Rh-Ir-Zn compound Rh₂IrZn₅ (I4/mmm, no. 139)
functional: r2SCAN
nearest neighbours (Ir–Zn): 2.59 Å
nearest neighbours (Rh–Zn): 2.59 Å
nearest neighbours (Zn–Zn): 2.59 Å

Mg6GaSn (Amm2)
functional: r2SCAN
nearest neighbours (Mg–Mg): 3.06 Å
nearest neighbours (Mg–Ga): 3.08 Å
nearest neighbours (Mg–Sn): 3.11 Å

C₁₈H₂₄MgN₂O₁₀ (P1̄, no. 2)
functional: r²SCAN+rVV10
nearest neighbours (H–O): 0.97 Å
nearest neighbours (N–H): 1.03 Å
nearest neighbours (H–C): 1.08 Å
nearest neighbours (C–O): 1.24 Å
nearest neighbours (C–C): 1.38 Å
nearest neighbours (Mg–O): 2.06 Å

rubidium lithium palladium oxide Rb₂Li₁₄Pd₃O₁₄ (Immm, no. 71)
functional: r2SCAN
nearest neighbours (Li–O): 1.86 Å
nearest neighbours (Pd–O): 2.02 Å
nearest neighbours (Rb–O): 2.91 Å

La-Mn-Ni compound LaMnNi₄ (P6̄m2, no. 187)
functional: r2SCAN
nearest neighbours (Ni–Ni): 2.44 Å
nearest neighbours (Mn–Ni): 2.48 Å
nearest neighbours (La–Mn): 2.93 Å

tantalum tungsten boride TaWB (Cmcm, no. 63)
functional: r2SCAN
nearest neighbours (B–B): 1.90 Å
nearest neighbours (Ta–B): 2.39 Å
nearest neighbours (W–B): 2.46 Å

Ta3VO8 (Cm)
functional: r²SCAN+U
nearest neighbours (Ta–O): 1.78 Å
nearest neighbours (V–O): 1.98 Å

cesium silver manganese selenide Cs₂AgMnSe₄ (Fddd, no. 70)
functional: r²SCAN+rVV10
nearest neighbours (Mn–Se): 2.29 Å
nearest neighbours (Ag–Se): 2.60 Å
nearest neighbours (Cs–Se): 3.55 Å

K₂Co(CO₃)₂·4H₂O (P2₁/c, no. 14)
functional: r²SCAN+U+rVV10
nearest neighbours (H–O): 0.98 Å
nearest neighbours (C–O): 1.28 Å
nearest neighbours (Co–O): 2.08 Å
nearest neighbours (K–O): 2.67 Å

ScNbC (Pmmn)
functional: r2SCAN
nearest neighbours (Nb–C): 2.20 Å
nearest neighbours (Sc–C): 2.25 Å

francium silver thorium sulfide FrAgThS₃ (Cmcm, no. 63)
functional: r²SCAN+rVV10
nearest neighbours (Ag–S): 2.51 Å
nearest neighbours (Th–S): 2.81 Å
nearest neighbours (Fr–S): 3.56 Å

chromium nitride CrN (P6₃/mmc, no. 194)
functional: r2SCAN
nearest neighbours (Cr–N): 2.07 Å

RbSeBr3 (P1)
functional: r²SCAN+rVV10
nearest neighbours (Se–Br): 2.42 Å
nearest neighbours (Rb–Br): 3.43 Å

calcium zirconium chloride CaZrCl₆ (P3̄1c, no. 163)
functional: r²SCAN+rVV10
nearest neighbours (Zr–Cl): 2.47 Å
nearest neighbours (Ca–Cl): 2.73 Å

Hf-Ni-Al compound Hf₂Ni₂Al (Cmmm, no. 65)
functional: r2SCAN
nearest neighbours (Ni–Al): 2.45 Å
nearest neighbours (Hf–Ni): 2.62 Å

Cs₂H₂Po (C2/c, no. 15)
functional: r²SCAN+rVV10
nearest neighbours (H–H): 0.75 Å
nearest neighbours (Cs–H): 3.67 Å
nearest neighbours (Cs–Po): 3.88 Å